ThSmNF4 in R-3m; GGA-PBEsol; theoretical density 8.30 g/cc
Ru2CsP2 in P4/mmm; r2SCAN+rVV10; theoretical density 6.05 g/cc; decomposition energy ΔEd (compound minus competing phases) 484 meV/atom; energy of cohesion 4.50 eV/atom; electronic density of states at the Fermi level N(EF) 0.73 per eV per atom
PdBaLi in P63/mmc; r²SCAN; theoretical density 5.16 g/cc; decomposition energy ΔEd (compound minus competing phases) 47 meV/atom; energy of cohesion 2.93 eV/atom; electronic density of states at the Fermi level N(EF) 0.69 per eV per atom
Ba2IrAu in Fm-3m; GGA-PBE; theoretical density 9.49 g/cc; decomposition energy ΔEd (compound minus competing phases) 128 meV/atom; energy of cohesion 3.81 eV/atom; electronic density of states at the Fermi level N(EF) 0.17 per eV per atom
quartz-type aluminum arsenate; r²SCAN; theoretical density 3.34 g/cc; decomposition energy ΔEd (compound minus competing phases) -91 meV/atom; energy of cohesion 5.15 eV/atom [observed: density = 3.25 g/cm³ (trigonal, 298 K)]
TaRhBa2O6 in Fm-3m; r²SCAN; theoretical density 8.18 g/cc; decomposition energy ΔEd (compound minus competing phases) 17 meV/atom; energy of cohesion 6.19 eV/atom
Ca4AsCl5 in C2/m; r2SCAN+rVV10; theoretical density 2.50 g/cc; decomposition energy ΔEd (compound minus competing phases) 21 meV/atom; energy of cohesion 4.32 eV/atom
RbTaB2O6 in R-3; r²SCAN; theoretical density 4.84 g/cc; decomposition energy ΔEd (compound minus competing phases) 11 meV/atom; energy of cohesion 6.55 eV/atom